DFT results

Formula, Space group, Functional, Result
orthorhombic Rh2IrPt2, "Immm, #71", r2SCAN meta-GGA, Rh 4d PDOS at EF (states/eV/Rh atom) 1.44; Ir 5d PDOS at EF (states/eV/Ir atom) 1.15; Pt 5d PDOS at EF (states/eV/Pt atom) 1.10
tetragonal Mg4VPt15, "P4/mmm, #123", r2SCAN meta-GGA, V 3d PDOS at EF (states/eV/V atom) 1.51; Pt 5d PDOS at EF (states/eV/Pt atom) 0.83
monoclinic BaSr5Au3, "P2/m, #10", r2SCAN meta-GGA, Ba 5d PDOS at EF (states/eV/Ba atom) 0.78; Sr 4d PDOS at EF (states/eV/Sr atom) 0.51; Au 5d PDOS at EF (states/eV/Au atom) 0.019
tetragonal Mg2RhAl4Ge2, "I4/mmm, #139", r2SCAN meta-GGA, Rh 4d PDOS at EF (states/eV/Rh atom) 0.064; Al 3p PDOS at EF (states/eV/Al atom) 0.14; Ge 4s PDOS at EF (states/eV/Ge atom) 0.016; Ge 4p PDOS at EF (states/eV/Ge atom) 0.14
SrPd4In2, I4/mcm, r2SCAN meta-GGA, Sr 4d PDOS at EF (states/eV/Sr atom) 0.28; Pd 4d PDOS at EF (states/eV/Pd atom) 0.23; In 5s PDOS at EF (states/eV/In atom) 0.086; In 5p PDOS at EF (states/eV/In atom) 0.58
monoclinic PdAu3Ga2, "C2/m, #12", r2SCAN meta-GGA, Pd 4d PDOS at EF (states/eV/Pd atom) 0.19; Au 5d PDOS at EF (states/eV/Au atom) 0.084; Ga 4s PDOS at EF (states/eV/Ga atom) 0.11; Ga 4p PDOS at EF (states/eV/Ga atom) 0.28
cubic Sr3Ir4Ge4, "I-43m, #217", r2SCAN meta-GGA, Sr 4d PDOS at EF (states/eV/Sr atom) 0.47; Ir 5d PDOS at EF (states/eV/Ir atom) 0.67; Ge 4s PDOS at EF (states/eV/Ge atom) 0.068; Ge 4p PDOS at EF (states/eV/Ge atom) 0.42
monoclinic Ca2Rh2Zn, "C2/c, #15", r2SCAN meta-GGA, Ca 3d PDOS at EF (states/eV/Ca atom) 0.23; Rh 4d PDOS at EF (states/eV/Rh atom) 0.62; Zn 3d PDOS at EF (states/eV/Zn atom) 0.015
CaMg3Zn8, R3m, r2SCAN meta-GGA, Ca 3d PDOS at EF (states/eV/Ca atom) 0.53; Zn 3d PDOS at EF (states/eV/Zn atom) 0.007
HfTi2Ni2Pd2As4, Pm, r2SCAN meta-GGA, Hf 5d PDOS at EF (states/eV/Hf atom) 0.20; Ti 3d PDOS at EF (states/eV/Ti atom) 0.38; Ni 3d PDOS at EF (states/eV/Ni atom) 0.16; Pd 4d PDOS at EF (states/eV/Pd atom) 0.080; As 4s PDOS at EF (states/eV/As atom) 0.004; As 4p PDOS at EF (states/eV/As atom) 0.071
hexagonal LaNi3Cu2, "P6/mmm, #191", r2SCAN meta-GGA, La 5d PDOS at EF (states/eV/La atom) 0.42; La 4f PDOS at EF (states/eV/La atom) 0.039; Ni 3d PDOS at EF (states/eV/Ni atom) 0.66; Cu 3d PDOS at EF (states/eV/Cu atom) 0.086
tetragonal Nb2Pt9Zn, "P4/mmm, #123", r2SCAN meta-GGA, Nb 4d PDOS at EF (states/eV/Nb atom) 0.45; Pt 5d PDOS at EF (states/eV/Pt atom) 0.15; Zn 3d PDOS at EF (states/eV/Zn atom) 0.001
TiNbAs2, P-3m1, r2SCAN meta-GGA, Ti 3d PDOS at EF (states/eV/Ti atom) 0.79; Nb 4d PDOS at EF (states/eV/Nb atom) 0.86; As 4s PDOS at EF (states/eV/As atom) 0.004; As 4p PDOS at EF (states/eV/As atom) 0.063
PdCu2Au2, Cmc21, r2SCAN meta-GGA, Pd 4d PDOS at EF (states/eV/Pd atom) 0.27; Cu 3d PDOS at EF (states/eV/Cu atom) 0.13; Au 5d PDOS at EF (states/eV/Au atom) 0.092
orthorhombic Y2NiS, "Cmcm, #63", r2SCAN meta-GGA, Y 4d PDOS at EF (states/eV/Y atom) 0.77; Ni 3d PDOS at EF (states/eV/Ni atom) 0.56; S 3p PDOS at EF (states/eV/S atom) 0.065
orthorhombic NbCr2B4, "Immm, #71", r2SCAN meta-GGA, Nb 4d PDOS at EF (states/eV/Nb atom) 0.43; Cr 3d PDOS at EF (states/eV/Cr atom) 0.98; B 2p PDOS at EF (states/eV/B atom) 0.077